Calculated properties

According to r2SCAN, a neutral rhodium monovacancy (V$_{Rh}$) in Cr-Ir-Rh compound CrIr$_{2}$Rh (space group I$\bar{4}$m2, #119) (32-site supercell) has an average nearest-neighbor outward relaxation at the defect site of -0.026 Å and a largest host-atom relaxation distance of 0.045 Å.
At the r2SCAN level, a neutral cobalt monovacancy (V$_{Co}$) in sodium gold cobalt oxide Na$_{2}$AuCoO$_{4}$ (space group Amm2, #38) (32-site supercell) (remark: not the ground state) shows an average nearest-neighbor outward relaxation at the defect site of 0.351 Å and a largest host-atom relaxation distance of 0.381 Å.